DFT results

HSE06 (partly with r2SCAN force constants) + T-matrix and Boltzmann transport gives Ba on Zn's site in wurtzite ZnO (space group P63mc) (neutral, 1e20 defects/cm³, averaged over directions) (remark: the same calculation in r2SCAN missed its lab check; may not be converged in the phonon mesh) a lattice thermal conductivity at 200 K of 39.6 W/(m K), a lattice thermal conductivity at 400 K of 21.7 W/(m K) and a lattice thermal conductivity at 600 K of 14.8 W/(m K).